Calculated properties

With DD-PBE0 on HSE06 geometries, we obtain for the Zn_Ga defect in monoclinic indium gallium zinc oxide (InGaZnO₄) (P2/m) (Ga and Zn ordered in rows, charge +1, spin 1, about Cs symmetry, nucleus: In with 6 O at 2.14 to 2.24 Å, 3.28 Å from the atom with the most spin, mean of 2 alike) (remark: the isotropic part lacks core polarization) an isotropic ¹¹⁵In hyperfine coupling a of -12.3 MHz and an axial ¹¹⁵In hyperfine coupling b (A∥ = a + 2b) of 0.22 MHz.